Calculated properties

Cd4HfSn3O12 (space group P-1) by SevenNet-0 (machine-learned potential) -> atomic volume 12.7 Å³ per atom